Simulation summary

cubic K2SnCl6 was studied in RPBE (remark: doubtful: it includes the strain energy of another functional's geometry), where its formation energy from the elements equals -1.41 eV/atom. In the lab, it shows a formation enthalpy of -1518 kJ/mol (single crystal, 298 K).